## AlB2-type HfB₂, uniaxially strained by -1.6% along [0001]
MACE-MPA-0 (machine-learned potential) results
strain energy per atom: 3.126 meV/atom
axial stress under uniaxial loading (tensile positive): -6.433 GPa

## B₃AlP₂Sb₂ (space group Amm2), sheared by +3.6% between the [100] and [010] axes
PBE results
D(E) averaged from about 0.2 eV below to about 0.2 eV above EF: 0.166 states/eV per atom
strain energy per atom: 2.947 meV/atom
shear stress τ: 1.549 GPa

## Ir2ZnB2 (space group I4/mmm), -1.2% biaxial strain in the (001) plane
WC results
calculated band gap: 0.0 eV

## Mn₃AlC (space group Pm-3m)
PBEsol results
remark: doubtful; without LO-TO splitting
highest Γ-point phonon frequency: 760 1/cm